DFT results

formula  space group  method  calculated E_g [eV]
Ta6PdSn  P3  HSEsol  0.0
FeCoMn4  P2_1/m  HSE06 hybrid DFT  0.0